Computed values

Formula & Space group & Functional & Result \\
\hline
C$_7$H$_8$N$_2$O$_3$S & P$\bar{1}$, No. 2 & r2SCAN+rVV10 & electron effective mass in a direction tilted 3 degrees from the a axis 3.2 m_0; electron effective mass m$_e$* at 4° from c 26 m_0; electron effective mass at 2° from the normal to the ac plane 37 m_0 \\
Rb2RhF6 & P-3m1 & r²SCAN & in-plane (ab) electron effective mass 20 m_0 \\
Cs4(HSeO4)2(H3AsO4)(SeO4) & P21 & r²SCAN & m$_e$*[010] 0.58 m_0; effective electron mass at 12° to the [10$\bar{1}$] direction 0.59 m_0; effective electron mass at 25° to the [101] direction 0.67 m_0 \\
Br$_5$NaTl$_4$ & Immm, No. 71 & r2SCAN+rVV10 & m$_e$*[100] 0.35 m_0; m$_e$*[010] 0.46 m_0; electron effective mass along [001] 0.61 m_0 \\
BiO$_4$Ru & P2$_1$/c, No. 14 & r²SCAN & electron effective mass along [001] 0.47 m_0; m$_e$*[010] 1.7 m_0; effective mass of electrons normal to the (100) plane 48 m_0 \\
KO$_4$PuSr & Cm, No. 8 & r²SCAN & m$_e$*[010] 16 m_0 \\
C38H22Br2N2O6Zn & P-1 & r2SCAN+rVV10 & m$_e$*[010] 1.7 m_0; effective mass of electrons normal to the (100) plane 24 m_0; electron effective mass m$_e$* at 15° from c 43 m_0 \\
AgBr$_4$Li$_3$ & Pmn2$_1$, No. 31 & r2SCAN+rVV10 & m$_e$*[100] 0.39 m_0; electron effective mass along [001] 0.40 m_0; m$_e$*[010] 0.44 m_0 \\
Li2Ti2CoRhSi2 & P-4m2 & r²SCAN & in-plane (ab) electron effective mass 3.2 m_0; electron effective mass along [001] 2.0 m_0 \\
Bi2In4S9 & P21/m & r2SCAN+rVV10 & m$_e$*[010] 0.24 m_0; m$_e$*[100] 0.57 m_0; m$_e$* (⊥ ab) 0.75 m_0 \\
Cu$_2$F$_8$NaRb & I$\bar{4}$, No. 82 & r²SCAN & in-plane (ab) electron effective mass 7.8 m_0 \\
B$_2$S$_4$Sr & I4/m, No. 87 & r²SCAN & in-plane (ab) electron effective mass 0.47 m_0; electron effective mass along [001] 0.56 m_0 \\
C$_{22}$H$_{24}$N$_4$O$_4$Zn & P$\bar{1}$, No. 2 & r2SCAN+rVV10 & electron effective mass in a direction tilted 10 degrees from the a axis 3.5 m_0; effective electron mass at 11° to the [01$\bar{1}$] direction 15 m_0 \\
AuBa$_2$O$_6$Sc & R$\bar{3}$m, No. 166 & r²SCAN & in-plane (ab) electron effective mass 22 m_0 \\
Ca$_6$InN$_5$ & P6$_3$/mcm, No. 193 & r²SCAN & in-plane (ab) electron effective mass 0.44 m_0; electron effective mass along [001] 0.34 m_0 \\
AgPS$_5$Ti & P$\bar{1}$, No. 2 & r2SCAN+rVV10 & electron effective mass in a direction tilted 2 degrees from the a axis 0.98 m_0; electron effective mass at 12° from the normal to the ac plane 4.9 m_0 \\
Bi$_2$O$_8$Pd$_3$ & C2/m, No. 12 & r²SCAN & electron effective mass m$_e$* at 11° from the (001) normal 0.63 m_0; electron effective mass in a direction tilted 11 degrees from the a axis 1.2 m_0; m$_e$*[010] 1.6 m_0 \\
Li3Sc3ZrSe8 & R-3m & r²SCAN & in-plane (ab) electron effective mass 0.60 m_0; electron effective mass along [001] 1.1 m_0 \\
Cl$_6$MgNaU & P$\bar{3}$1c, No. 163 & r2SCAN+U & in-plane (ab) electron effective mass 8.5 m_0; electron effective mass along [001] 22 m_0 \\
KO$_8$P$_2$W & P2$_1$/c, No. 14 & r2SCAN+U & effective electron mass at 17° to the [10$\bar{1}$] direction 9.1 m_0; m$_e$*[010] 15 m_0; effective electron mass at 31° to the [101] direction 21 m_0 \\
F$_7$Mn$_2$ & C2/m, No. 12 & r2SCAN+U & electron effective mass m$_e$* at 2° from the (001) normal 25 m_0; electron effective mass perpendicular to that direction 1.5 m_0 \\
Ba$_2$CmO$_4$ & Pbam, No. 55 & r²SCAN & m$_e$*[010] 2.3 m_0; electron effective mass along [001] 3.8 m_0; m$_e$*[100] 6.4 m_0 \\
CuGa5Se8 & P-42m & r²SCAN & in-plane (ab) electron effective mass 0.16 m_0; electron effective mass along [001] 0.18 m_0 \\
Na2PtCl2F4 & C2/m & r²SCAN & m$_e$*[010] 3.3 m_0; electron effective mass m$_e$* at 14° from c 17 m_0; electron eff. mass (14° off the (100) normal) 37 m_0 \\